Calculated properties

As measured, HgSe (F-43m) has a bulk modulus of 48.3 GPa. We ran r²SCAN+rVV10 on zincblende HgSe [F$\bar{4}$3m] and found that its bulk modulus B$_0$ is 53 GPa.
When K$_2$MnCr$_2$S$_6$ [Cm] is calculated with DFT (r2SCAN), the bulk modulus B$_0$ is 49 GPa.